Simulation summary

Crystal & Space group & System & Method & Remark & Result \\
\hline
monoclinic ZrO$_2$ & P2$_1$/c, No. 14 & complex formed by Cl on the O site and F at an interstitial site (Cl$_{\mathrm{O}}$–F$_{\mathrm{i}}$), charge +1, spin 1/2, on the O site with 3 Zr at a mean 2.09 Å, about C1 symmetry, nucleus: Zr with 7 O at 2.06 to 2.26 Å, 2.26 Å from the atom with the most spin & HSE06 & this charge is never the stable one; the isotropic part is numerically unsure by about 3 MHz; the isotropic part lacks core polarization & isotropic ⁹¹Zr hyperfine coupling a 8.31 MHz \\
As substituting for Si at the coincidence interface of B20 CoSi(001) with two sheets of graphene & - & 0.77 nm² per solute atom, 4:15 coincidence of surface unit cells, 15° in-plane rotation, strain in graphene of 0.8% and -3% & RPBE+D4 & the same calculation in r2SCAN missed its lab check; an idealized interface, with no sites tried inside the graphene; the interface was relaxed in a higher electronic state; the host has moments that may be an artifact & Rice-Wang change in the work of separation per solute atom (negative if embrittling) (solute on the CoSi fracture surface) -0.08 eV \\
Sn at the Ir/TiN coincidence phase boundary with (111) planes facing each other and Ti-terminated TiN & - & solute replacing the most open Ir atom, one per 1.02 nm², 16:13 surface-cell coincidence, 13.9° rotation, strain on TiN 0.8% and 0.8% & r2SCAN & not checked against measurements; an idealized interface, with no sites tried inside the TiN & segregation energy from a substitutional site in bulk Ir (negative if bound) 0.25 eV \\
initially bare hexagonal La2O3(0001), after replacing 5.8 O per nm² by 2 Cl each & - & reaction O(surface) + Cl2(g) → 2 Cl(surface) + 1/2 O2(g), 1.20 nm² cell & r2SCAN+rVV10 & not checked against measurements; a rebuilt layer, which a real surface needn't reach & mean reaction energy (from zero up to this coverage) -2.34 eV \\
protonolysis reaction WBr₅(g) + PH₃(g) → W(PH₂)Br₄(g) + HBr(g) & - & - & ωB97M-V//ωB97X-D3(BJ) & this method missed its lab check on activation energies; strong spin-orbit coupling is left out & activation enthalpy at 298 K (from separated reactants, doublet path) 64.3 kJ/mol \\
perovskite CaTiO3 with 1 La for Ca and 1 Na for Ca in 8 formula units & - & lowest arrangement found, stress-free, space group Pm, pseudocubic axes a ≤ b ≤ c & PBEsol & not checked against measurements; the perovskite cell's tilts and polarity may come from its cation order; the cell is polar, so this may be a frozen ferroelectric's response; includes local shifts around the defects & ionic polarization from formal charges 13.7 μC/cm² \\
antipolar orthorhombic (Pbca) Hf0.5Zr0.5O2 with Lu on 6.25% of the cation sites and compensating vacancies on 1.56% of the O sites & - & clamped to the polar phase's (111) plane at 0% biaxial strain, in its own lowest orientation, one quasi-random Hf15Zr15Lu2O63 cell & r2SCAN+rVV10 & - & effective coordination number of O 3.4; mean bond length of O 2.142 Å \\
interstitial Zn in amorphous Pd$_{80}$Si$_{20}$ & - & relaxation started from the biggest holes in the network, averaged over sites & r2SCAN & not checked against measurements; a learned potential made the glass & solution energy (against bulk Zn) -0.42 eV; solution energy at the easiest hop's saddle (against bulk Zn) 0.32 eV \\
Si vacancy near the interface of pseudomorphic Ge on Si(001) & - & 0.7 Å inside Si, measured from interface 1, 2 Ge + 2 Si bonded & TASK & one site in one model; one charge is only metastable; a nearby site is lower; a lower state of another sort isn't counted; the same calculation in HSE06 missed its lab check & transition level above valence band of Ge (0/-1) -0.19 eV; transition level above valence band of Ge (-1/-2) 0.10 eV \\
SiH$_3$OCH(CH$_3$)$_2$* dissociation to SiH$_2$OCH(CH$_3$)$_2$* and H* on C54-phase TiSi$_2$(131) with mixed Si/Ti termination (indexed with a < b < c) & - & - & rev-vdW-DF2 & - & Si-H distance in the transition state (breaking bond) 1.88 Å; magnitude of the transition state's imaginary frequency (rigid slab) 216 cm-1; net Bader charge on the adsorbate in the transition state -0.70 e \\
adsorbed HI splitting into H* and I* on the Al/Sc-terminated Al$_3$Sc (111) facet precovered with 6.0 I per nm² & - & lateral cell area: 1.16 nm² & RPBE//rev-vdW-DF2 & not checked against measurements & reaction energy (each species adsorbed separately) -0.51 eV \\
reaction Al(CH3)* → Al* + CH3* on Al-terminated D023-ZrAl3(110) & - & - & optB88-vdW//rev-vdW-DF2 & this method puts whole depositions too far uphill & reaction energy (each species adsorbed separately) 0.11 eV \\